Calculated properties

a 5-layer stack of WSe2 in AbA BaB AcA CaC AcA stacking, sites lettered from the bottom, anions in capitals by rev-vdW-DF2 with spin-orbit coupling (remark: not checked against measurements) → energy of the conduction band bottom at 0.56 of the Γ-to-K line with the top-side vacuum level set to zero -4.127 eV, layer 1 character of the conduction-band minimum (bottom layer = 1) 10 %, layer 2 character of the conduction-band minimum (bottom layer = 1) 44 %, layer 3 character of the conduction-band minimum (bottom layer = 1) 32 %, layer 4 character of the conduction-band minimum (bottom layer = 1) 10 %, layer 5 character of the conduction-band minimum (bottom layer = 1) 4 %
5-layer stack of BN in Ab Bc Ab Bc Ca stacking, stacking listed bottom to top, anions in uppercase by HSE06 on r2SCAN+rVV10 geometries (remark: not checked against measurements) → conduction band minimum at M relative to the top vacuum level -0.838 eV, layer 1 character of the conduction-band minimum (bottom layer = 1) 0.00 %, layer 2 character of the conduction-band minimum (bottom layer = 1) 9 %, layer 3 character of the conduction-band minimum (bottom layer = 1) 22 %, layer 4 character of the conduction-band minimum (bottom layer = 1) 37 %, layer 5 character of the conduction-band minimum (bottom layer = 1) 31 %
a 5-layer stack of WS2 in AbA BcB CaC AbA CaC stacking, sites lettered from the bottom, anions in capitals by HSE06 on r2SCAN+rVV10 geometries (remark: not checked against measurements) → conduction band minimum at K relative to the top vacuum level -3.899 eV, layer 1 character of the conduction-band minimum (bottom layer = 1) 100 %, layer 2 character of the conduction-band minimum (bottom layer = 1) 0.00 %, layer 3 character of the conduction-band minimum (bottom layer = 1) 0.00 %, layer 4 character of the conduction-band minimum (bottom layer = 1) 0.00 %, layer 5 character of the conduction-band minimum (bottom layer = 1) 0.00 %
5-layer stack of InSe in AbbA CaaC AbbA CaaC AbbA stacking, stacking listed bottom to top, anions in uppercase by rev-vdW-DF2 with spin-orbit coupling (remark: not checked against measurements) → Γ-valley conduction band edge Ec relative to the vacuum level on the upper side -5.057 eV, layer 1 character of the conduction-band minimum (bottom layer = 1) 18 %, layer 2 character of the conduction-band minimum (bottom layer = 1) 21 %, layer 3 character of the conduction-band minimum (bottom layer = 1) 23 %, layer 4 character of the conduction-band minimum (bottom layer = 1) 21 %, layer 5 character of the conduction-band minimum (bottom layer = 1) 18 %
few-layer MoS2 (5 layers, AbA BcB AbA BaB AbA stacking order), stacking listed bottom to top, anions in uppercase by HSE06 on r2SCAN+rVV10 geometries (remark: not checked against measurements) → conduction band minimum at K relative to the top vacuum level -4.218 eV, layer 1 character of the conduction-band minimum (bottom layer = 1) 0.00 %, layer 2 character of the conduction-band minimum (bottom layer = 1) 0.00 %, layer 3 character of the conduction-band minimum (bottom layer = 1) 50 %, layer 4 character of the conduction-band minimum (bottom layer = 1) 50 %, layer 5 character of the conduction-band minimum (bottom layer = 1) 0.00 %
a 5-layer stack of MoSe2 in AbA BcB AbA BcB AbA stacking, sites lettered from the bottom, anions in capitals by r2SCAN+rVV10 (remark: not checked against measurements) → energy of the conduction band bottom at 0.56 of the Γ-to-K line with the top-side vacuum level set to zero -4.103 eV, layer 1 character of the conduction-band minimum (bottom layer = 1) 9 %, layer 2 character of the conduction-band minimum (bottom layer = 1) 22 %, layer 3 character of the conduction-band minimum (bottom layer = 1) 38 %, layer 4 character of the conduction-band minimum (bottom layer = 1) 22 %, layer 5 character of the conduction-band minimum (bottom layer = 1) 9 %
5-layer stack of GaS in AbbA CaaC AbbA CaaC AbbA stacking, stacking listed bottom to top, anions in uppercase by rev-vdW-DF2 with spin-orbit coupling (remark: not checked against measurements) → Γ-valley conduction band edge Ec relative to the vacuum level on the upper side -4.194 eV, layer 1 character of the conduction-band minimum (bottom layer = 1) 13 %, layer 2 character of the conduction-band minimum (bottom layer = 1) 23 %, layer 3 character of the conduction-band minimum (bottom layer = 1) 27 %, layer 4 character of the conduction-band minimum (bottom layer = 1) 23 %, layer 5 character of the conduction-band minimum (bottom layer = 1) 13 %